Computed values

VNi2Te3 in P21/m, sheet, 1 layer by rVV10 => theoretical band gap 0.00 eV
(101) tetragonal Sc3PdGa2 surface in No. 123, 9.4 Å film by PBEsol+DMFT => theoretical band gap 0.00 eV
(010) monoclinic LaPdCuSn2 surface in No. 11, 6.7 Å film by DFT (r2SCAN) => theoretical band gap 0.00 eV
(100) tetragonal SrNbIr surface in No. 129, 6.8 Å film by DFT (LDA) => theoretical band gap 0.00 eV
(100) orthorhombic Ca2CdSb2 surface in No. 36, 9.2 Å film by HSE12+SOC => theoretical band gap 1.15 eV
tetragonal CaZrIr2Al in No. 119 by hybrid DFT (HSE06) => theoretical band gap 0.00 eV
cubic RuCoGa2 in No. 225 by HSE12s => theoretical band gap 0.00 eV
rhombohedral ZnCd3O8 in No. 148 by DD-r2SCANH => theoretical band gap 4.28 eV